First-principles data

Ge₀.₁₁As₀.₂₃Se₀.₆₆ glass was studied in r2SCAN+rVV10 (remark: a learned potential made the glass), where its density equals 4.310 g/cm³, its Young's modulus equals 13.9 GPa, its mean coordination equals 2.45, its mean bond length equals 2.404 Å and its formation energy equals -0.0832 eV/atom.
Ge–Se glass (50 at.% Ge and 50 at.% Se) was studied in r2SCAN+rVV10 (remark: a learned potential made the glass), where its density equals 4.778 g/cm³, its Young's modulus equals 30.4 GPa, its mean coordination equals 3.01, its mean bond length equals 2.483 Å and its formation energy equals -0.117 eV/atom.
Within r2SCAN+rVV10, Ge₀.₃₆Se₀.₃₁S₀.₃₃ glass (remark: a learned potential made the glass) is found to have a density of 3.557 g/cm³, a Young's modulus of 18.0 GPa, a mean coordination of 2.68, a mean bond length of 2.314 Å and a formation energy of -0.236 eV/atom.
Within r2SCAN+rVV10, amorphous Hf54La46 oxide (remark: a learned potential made the glass) is found to have a density of 7.796 g/cm³, a Young's modulus of 109 GPa, a mean coordination of the cations of 6.53, a mean bond length of 2.299 Å and a formation energy of -3.76 eV/atom.
amorphous Si61B39 oxynitride with 23% N was studied in r2SCAN+rVV10 (remark: a learned potential made the glass), where its density equals 2.170 g/cm³, its Young's modulus equals 73.7 GPa, its mean coordination of the cations equals 3.55, its mean bond length equals 1.571 Å and its formation energy equals -2.32 eV/atom.
Al₀.₅La₀.₂₆Sc₀.₁₂Si₀.₁₂O₁.₅₆ glass was studied in a learned potential, where its density equals 4.034 g/cm³, its number density equals 74.62 atoms/nm³ and its mean coordination of the cations equals 5.191.
Within r2SCAN+rVV10, Sn₀.₁₄Ge₀.₁₃Sb₀.₁₉Te₀.₅₄ glass (remark: a learned potential made the glass) is found to have a density of 5.858 g/cm³, a Young's modulus of 23.1 GPa, a mean coordination of 2.85, a mean bond length of 2.879 Å and a formation energy of -0.0266 eV/atom.
AlSiOxNy glass (Al:Si = 56:44, O:N = 66:34) was studied in a learned potential, where its density equals 2.822 g/cm³, its number density equals 83.98 atoms/nm³ and its mean coordination of the cations equals 4.173.
Within r2SCAN+rVV10, Zr₀.₆₂Ta₀.₂₄Hf₀.₁₄O₂.₁₂ glass (remark: a learned potential made the glass) is found to have a density of 6.802 g/cm³, a Young's modulus of 121 GPa, a mean coordination of the cations of 6.41, a mean bond length of 2.098 Å and a formation energy of -3.50 eV/atom.
Ta₀.₆₈W₀.₀₆Si₀.₁₆N₀.₁ glass was studied in r²SCAN (remark: a learned potential made the glass), where its density equals 14.32 g/cm³, its mean coordination equals 11.8, its mean bond length equals 2.859 Å and its formation energy equals -0.278 eV/atom.
Within r2SCAN+rVV10, amorphous Ta94Si6 oxide (remark: a learned potential made the glass) is found to have a density of 7.100 g/cm³, a Young's modulus of 87.6 GPa, a mean coordination of the cations of 5.48, a mean bond length of 1.936 Å and a formation energy of -3.01 eV/atom.
Within r2SCAN+rVV10, Si₀.₅₄B₀.₃₅Li₀.₁₁O₁.₆₆ glass (remark: a learned potential made the glass) is found to have a density of 2.139 g/cm³, a Young's modulus of 50.4 GPa, a mean coordination of the cations of 3.66, a mean bond length of 1.596 Å and a formation energy of -2.78 eV/atom.
Within r2SCAN+rVV10, amorphous Y36Al27La27Sr10 oxynitride with 20% N (remark: a learned potential made the glass) is found to have a density of 4.908 g/cm³, a Young's modulus of 90.2 GPa, a mean coordination of the cations of 5.43, a mean bond length of 2.290 Å and a formation energy of -3.10 eV/atom.
Hf₀.₈₁Al₀.₁₉O₁.₉₀₅ glass was studied in r2SCAN+rVV10 (remark: a learned potential made the glass), where its density equals 8.680 g/cm³, its Young's modulus equals 160 GPa, its mean coordination of the cations equals 6.15, its mean bond length equals 2.071 Å and its formation energy equals -3.65 eV/atom.
AlScZrOxNy glass (Al:Sc:Zr = 74:19:7, O:N = 62:38) was studied in r2SCAN+rVV10 (remark: a learned potential made the glass), where its density equals 3.476 g/cm³, its Young's modulus equals 165 GPa, its mean coordination of the cations equals 4.59, its mean bond length equals 1.933 Å and its formation energy equals -2.58 eV/atom.
Fe₀.₅₅Zr₀.₁₁B₀.₃₄ glass was studied in r²SCAN (remark: a learned potential made the glass), where its density equals 6.905 g/cm³, its mean coordination equals 11.5, its mean bond length equals 2.465 Å and its formation energy equals -0.119 eV/atom.
Within r2SCAN+rVV10, Ga₀.₄Zn₀.₃₆In₀.₂₄O₁.₃₂ glass (remark: a learned potential made the glass) is found to have a density of 5.809 g/cm³, a Young's modulus of 103 GPa, a mean coordination of the cations of 4.72, a mean bond length of 2.003 Å and a formation energy of -1.80 eV/atom.
Si–As–Se glass (30 at.% Si, 30 at.% As and 40 at.% Se) was studied in r2SCAN+rVV10 (remark: a learned potential made the glass), where its density equals 3.603 g/cm³, its Young's modulus equals 21.2 GPa, its mean coordination equals 2.90, its mean bond length equals 2.361 Å and its formation energy equals -0.188 eV/atom.
Within r2SCAN+rVV10, amorphous Ge43Sb25Te32 (remark: a learned potential made the glass) is found to have a density of 5.669 g/cm³, a Young's modulus of 35.6 GPa, a mean coordination of 3.20, a mean bond length of 2.695 Å and a formation energy of 0.0973 eV/atom.
SiBOxNy glass (Si:B = 63:37, O:N = 52:48) was studied in r2SCAN+rVV10 (remark: a learned potential made the glass), where its density equals 2.412 g/cm³, its Young's modulus equals 113 GPa, its mean coordination of the cations equals 3.59, its mean bond length equals 1.608 Å and its formation energy equals -1.85 eV/atom.
Within r2SCAN+rVV10, Ge₀.₂₉As₀.₃₃Se₀.₃₈ glass (remark: a learned potential made the glass) is found to have a density of 4.640 g/cm³, a Young's modulus of 27.1 GPa, a mean coordination of 2.90, a mean bond length of 2.445 Å and a formation energy of -0.0555 eV/atom.
Si₀.₃₆Se₀.₅S₀.₁₄ glass was studied in r2SCAN+rVV10 (remark: a learned potential made the glass), where its density equals 3.001 g/cm³, its Young's modulus equals 15.9 GPa, its mean coordination equals 2.72, its mean bond length equals 2.264 Å and its formation energy equals -0.423 eV/atom.
Within r2SCAN+rVV10, In₀.₄₃Zn₀.₃₆Sn₀.₂₁O₁.₄₃ glass (remark: a learned potential made the glass) is found to have a density of 6.568 g/cm³, a Young's modulus of 116 GPa, a mean coordination of the cations of 5.29, a mean bond length of 2.094 Å and a formation energy of -1.73 eV/atom.
As₀.₀₈Sb₀.₁₁Se₀.₈₁ glass was studied in r2SCAN+rVV10 (remark: a learned potential made the glass), where its density equals 4.562 g/cm³, its Young's modulus equals 14.5 GPa, its mean bond length equals 2.464 Å and its formation energy equals 0.00376 eV/atom.